{"compound": "polar Pca2₁ phase of HfO2 with 6.25 cat.% Y and compensating vacancies on 1.56% of O sites", "system": "-2% biaxially strained (111) film, disorder represented by a single Hf30Y2O63 SQS, concerted polarization flip, polar and spacer layers exchanging roles", "method": "DFT-PBEsol", "remark": "the same calculation in r2SCAN+rVV10 missed its lab check; real films switch at far lower fields", "forward-switching intrinsic Ec, from the steepest gradient of the energy–polarization path [MV/cm]": 11.2, "intrinsic coercive field from the maximum slope of the switching path, backward [MV/cm]": 9.6}
{"compound": "polar orthorhombic (Pca21) Hf0.5Zr0.5O2 with La on 3.12% of the cation sites, Gd on 3.12% of the cation sites and compensating vacancies on 1.56% of the O sites", "system": "stress-free, one quasi-random Hf15Zr15LaGdO63 cell, uniform polarization reversal through the tetragonal structure", "method": "DFT-PBEsol", "remark": "the same calculation in r2SCAN+rVV10 missed its lab check; real films switch at far lower fields", "forward-switching intrinsic Ec, from the steepest gradient of the energy–polarization path [MV/cm]": 10.2, "intrinsic coercive field from the maximum slope of the switching path, backward [MV/cm]": 7.6}
{"compound": "AlN (wurtzite), Y content 8.33% of cation sites", "system": "uniform switching path through layered-hexagonal, (0001) film, ε_biax = +2%, one quasirandom Al44Y4N48 cell", "method": "DFT (LDA)", "remark": "the same calculation in r2SCAN+rVV10 missed its lab check; real films switch at far lower fields", "forward-switching intrinsic Ec, from the steepest gradient of the energy–polarization path [MV/cm]": 24.5, "intrinsic coercive field from the maximum slope of the switching path, backward [MV/cm]": 24.5}
{"compound": "polar Pca2₁ phase of Hf0.5Zr0.5O2 with 3.12 cat.% Sr and compensating vacancies on 1.56% of O sites", "system": "biaxially strained (-1%) (001) film, single Zr16Hf15SrO63 SQS, coherent polarization reversal, O-crossing path through Pbcm (cation planes traversed)", "method": "DFT (r2SCAN)", "remark": "the same calculation in r2SCAN+rVV10 missed its lab check; real films switch at far lower fields", "forward-switching intrinsic Ec, from the steepest gradient of the energy–polarization path [MV/cm]": 18.1, "intrinsic coercive field from the maximum slope of the switching path, backward [MV/cm]": 18.9}
{"compound": "polar Pca2₁ phase of ZrO2 with 3.12 cat.% Be and compensating vacancies on 1.56% of O sites", "system": "biaxially strained (-2%) (001) film, single Zr31BeO63 SQS, coherent polarization reversal, O-crossing path through Pbcm (cation planes traversed)", "method": "r²SCAN+rVV10", "remark": "this method missed its lab check; real films switch at far lower fields", "forward-switching intrinsic Ec, from the steepest gradient of the energy–polarization path [MV/cm]": 20.4, "intrinsic coercive field from the maximum slope of the switching path, backward [MV/cm]": 14.8}
{"compound": "Pca2₁ HfO2 with 12.5% Ce on the cation sites", "system": "biaxially strained (+2%) (001) film, single Hf28Ce4O64 SQS, coherent polarization reversal, O-crossing path through Pbcm (cation planes traversed)", "method": "r²SCAN+rVV10", "remark": "this method missed its lab check; real films switch at far lower fields", "forward-switching intrinsic Ec, from the steepest gradient of the energy–polarization path [MV/cm]": 15.4, "intrinsic coercive field from the maximum slope of the switching path, backward [MV/cm]": 15.3}
{"compound": "polar Pca2₁ phase of Hf0.5Zr0.5O2 with 3.12 cat.% Ba and compensating vacancies on 1.56% of O sites", "system": "0% biaxially strained (111) film, disorder represented by a single Zr16Hf15BaO63 SQS, concerted polarization flip, polar and spacer layers exchanging roles", "method": "DFT-PBEsol", "remark": "the same calculation in r2SCAN+rVV10 missed its lab check; real films switch at far lower fields", "forward-switching intrinsic Ec, from the steepest gradient of the energy–polarization path [MV/cm]": 11.3, "intrinsic coercive field from the maximum slope of the switching path, backward [MV/cm]": 10.1}
{"compound": "Pca2₁ Hf0.5Zr0.5O2 with 12.5% Ce on the cation sites", "system": "+2% biaxially strained (111) film, disorder represented by a single Hf14Zr14Ce4O64 SQS, concerted polarization flip, polar and spacer layers exchanging roles", "method": "DFT (r2SCAN)", "remark": "the same calculation in r2SCAN+rVV10 missed its lab check; another path to the same state is lower; real films switch at far lower fields", "forward-switching intrinsic Ec, from the steepest gradient of the energy–polarization path [MV/cm]": 8.5, "intrinsic coercive field from the maximum slope of the switching path, backward [MV/cm]": 8.8}
{"compound": "polar orthorhombic (Pca21) ZrO2 with Er on 6.25% of the cation sites and compensating vacancies on 1.56% of the O sites", "system": "(001) film at +2% biaxial strain, one quasi-random Zr30Er2O63 cell, uniform polarization reversal with the polar and spacer layers swapping roles", "method": "DFT-PBEsol", "remark": "the same calculation in r2SCAN+rVV10 missed its lab check; probably an upper bound; real films switch at far lower fields", "forward-switching intrinsic Ec, from the steepest gradient of the energy–polarization path [MV/cm]": 26.7, "intrinsic coercive field from the maximum slope of the switching path, backward [MV/cm]": 24.0}
{"compound": "ZnS (wurtzite), Ca content 25% of cation sites", "system": "zero stress, one Zn36Ca12S48 SQS supercell, coherent switching path through the planar layered-hexagonal structure", "method": "DFT (r2SCAN)", "remark": "the same calculation in r2SCAN+rVV10 missed its lab check; real films switch at far lower fields", "forward-switching intrinsic Ec, from the steepest gradient of the energy–polarization path [MV/cm]": 22.4, "intrinsic coercive field from the maximum slope of the switching path, backward [MV/cm]": 20.4}
{"compound": "Pca2₁ ZrO2 with 6.25% Sn on the cation sites", "system": "biaxially strained (-2%) (001) film, single Zr30Sn2O64 SQS, coherent polarization reversal, O-crossing path through Pbcm (cation planes traversed)", "method": "DFT (r2SCAN)", "remark": "the same calculation in r2SCAN+rVV10 missed its lab check; real films switch at far lower fields", "forward-switching intrinsic Ec, from the steepest gradient of the energy–polarization path [MV/cm]": 13.7, "intrinsic coercive field from the maximum slope of the switching path, backward [MV/cm]": 13.7}